Simulation summary

crystal & system & theory & Si-O distance (bond to the leaving group) [Å] \\
\hline
fourth intermediate in the aqueous cleavage of the Si-O bond of SiF3-OSiH3 (a cluster model of SiO2) by OH⁻ & 4 further explicit waters, etchant at 1 mol/L, associative path; at this point: adduct & B3LYP-D4/C-PCM & 2.013 \\